Calculated properties

Compound & System & Method & Remark & Workfunction [eV] \\
\hline
TaInPCl & 2D sheet, -1.5% equibiaxial in-plane strain & PBE & - & 4.19 \\
MoReS$_{4}$ & 2D sheet, +1.6% equibiaxial in-plane strain & optB88-vdW & - & 4.70 \\
NbW$_{2}$S$_{6}$ & 2D sheet, uniaxially strained by +2.4% along a shortest lattice vector & LDA & - & 6.03 \\
Al2Se2Te & sheet & HSE06 & doubtful: this k-mesh is coarse for a metal & 5.22 \\
NiBi$_{2}$Te$_{4}$ & 2D sheet & PBEsol & - & 4.34 \\
GeSc$_{2}$Te$_{4}$ & 2D sheet & LDA & doubtful & 5.17 \\
TaMoS$_{4}$ & 2D sheet, -0.8% equibiaxial in-plane strain & optB86b-vdW & - & 6.08 \\
ordered Hf$_{0.5}$Ti$_{0.5}$SSe & 2D sheet, +0.5% equibiaxial in-plane strain & PBE & - & 5.51 \\